First-principles data

trirutile-type MgBi$_{2}$O$_{6}$, Sb replacing Bi, site fraction 1/8 by optB88-vdW (remark: doubtful: it includes the strain energy of another functional's geometry) → substitutional energy -2.17 eV
(10$\bar{1}$0)-oriented Mg$_{4}$NiAu$_{2}$ surface (R$\bar{3}$m), 3.9 Å slab by PBEsol → workfunction 3.57 eV
Zn$_{25}$Cd$_{2}$ (C2/m), short dopant–dopant distance by CHGNet 0.3.0 (machine-learned potential) → pair interaction energy E$_{int}$ (negative values indicate attraction) 0.004 eV
CsHgBrI$_{2}$ (P2$_{1}$/m) by HISS → calculated E$_{g}$ (direct) 3.666 eV